{"compound": "(0001) Co₂Fe surface", "space_group": "P3̄m1", "system": "12.3 Å film", "method": "PBE", "mean nearest-neighbour (NN) spacing [Å]": 2.499, "distance between the top and bottom atomic planes of the slab [Å]": 10.26, "smallest interatomic separation [Å]": 2.484}
{"compound": "(110) ordered PbS₀.₄Se₀.₆ surface", "space_group": "C2/m", "system": "16.4 Å film", "method": "PET-OMAD-S (machine-learned potential)", "surface energy γ [J/m^2]": 0.4}
{"compound": "NiZn₂Pt₃", "space_group": "C2/m", "method": "MACE-MPA-0 (machine-learned potential)", "isotropic aggregate V_S [km/s]": 2.091, "elastic-constant Debye temperature T_D [K]": 288.8}
{"compound": "beryllium dichloride", "space_group": "P3̄m1", "system": "sheet, 3 layers", "method": "r2SCAN+D3(BJ)", "cleaving energy [J/m^2]": 0.2}